DFT results

crystal, case, method, remark, thermodynamic transition level ε(+1/0) relative to the 4H-SiC valence band maximum [eV]
V_O defect in the vicinity of the polar-face 4H-SiC/nitrided SiO2 interface, "d = 4.3 Å into a-SiO2 from interface #2, 4H-SiC(000-1) (C face)/SiO2 (nitrided), site CN = 2 (to Si)", TASK, one site in one model; one charge is only metastable; the same calculation in HSE06 missed its lab check, -0.74
V_O near the Al2O3/4H-SiC(0001) interface, "3.1 Å inside the a-Al2O3 layer, measured from interface 2 with the C-face (000-1) of 4H-SiC, site bonded to 3 Al atoms", HISS, one site in one model; a nearby site is lower; a lower state of another sort isn't counted; the same calculation in HSE06 missed its lab check, 1.96